With r²SCAN+rVV10, we obtain for a small electron polaron in tetragonal Cd4BeSe5 (I-4, tetragonal) (remark: no self-trapped carrier was found) a trapping energy E_trap of 0.00 eV.
Calculations on a self-trapped electron in Rb2CdCl4 (I4/mmm) with r²SCAN+rVV10 yield a trapping energy E_trap of 0.16 eV, a level position below the CBM of 1.22 eV and a distortion energy E_dist of 1.06 eV.
With DFT (r2SCAN), we obtain for a self-trapped hole in Mg3HgO4 (Cmmm) a trapping energy E_trap of 0.34 eV, an energy level above the valence band maximum of 1.29 eV, a distortion energy E_dist of 0.95 eV and a hopping barrier of 0.21 eV.
Calculations on a self-trapped hole (STH) in triclinic C12H10Dy2O16 (P-1, triclinic) with r²SCAN+rVV10 yield a trapping energy E_trap of 1.04 eV, an energy level above the valence band maximum of 2.92 eV and a distortion energy E_dist of 1.88 eV.
Calculations on a self-trapped hole (STH) in monoclinic Be2Ge2AsP3 (C2, monoclinic) with DFT (r2SCAN) (remark: no self-trapped carrier was found) yield a trapping energy E_trap of 0.00 eV.
With DFT (r2SCAN), we obtain for a self-trapped hole (STH) in orthorhombic KAuS5 (Ibam, orthorhombic) (remark: no self-trapped carrier was found) a trapping energy E_trap of 0.00 eV.
With DFT (r2SCAN), we obtain for a self-trapped hole (STH) in cubic Ba2GaNbO6 (Fm-3m, cubic) a trapping energy E_trap of 0.32 eV, an energy level above the valence band maximum of 1.19 eV, a distortion energy E_dist of 0.87 eV and a hopping barrier of 0.05 eV.
Calculations on a self-trapped electron in Bi2Se2S (Pnma) with r²SCAN+rVV10 (remark: no self-trapped carrier was found) yield a trapping energy E_trap of 0.00 eV.
With DFT (r2SCAN), we obtain for a self-trapped hole (STH) in geikielite (MgTiO3) a trapping energy E_trap of 0.70 eV, an energy level above the valence band maximum of 1.94 eV, a distortion energy E_dist of 1.24 eV and a hopping barrier of 0.19 eV.
With r²SCAN+rVV10, we obtain for a self-trapped hole (STH) in luzonite-type InGa3As4 (remark: no self-trapped carrier was found) a trapping energy E_trap of 0.00 eV.
Calculations on a self-trapped hole (STH) in monoclinic Ag2Al2SeS3 (C2, monoclinic) with DFT (r2SCAN) (remark: no self-trapped carrier was found) yield a trapping energy E_trap of 0.00 eV.
Calculations on a self-trapped electron in Na5Hf2F13 (C2/m) with DFT (r2SCAN) yield a trapping energy E_trap of 1.27 eV, a level position below the CBM of 2.96 eV, a distortion energy E_dist of 1.69 eV and a hopping barrier of 0.42 eV.
With DFT (r2SCAN), we obtain for a small electron polaron in triclinic Ge3Si13 (P1, triclinic) (remark: no self-trapped carrier was found) a trapping energy E_trap of 0.00 eV.
Calculations on a self-trapped hole (STH) in tetradymite Bi2Te2S with r²SCAN+rVV10 (remark: no self-trapped carrier was found) yield a trapping energy E_trap of 0.00 eV.
With DFT (r2SCAN), we obtain for a self-trapped electron in beta-Ga2Se3 (Cc) (remark: no self-trapped carrier was found) a trapping energy E_trap of 0.00 eV.
With DFT (r2SCAN), we obtain for a self-trapped hole (STH) in monoclinic Ca3Si8P14 (P21/c, monoclinic) (remark: no self-trapped carrier was found) a trapping energy E_trap of 0.00 eV.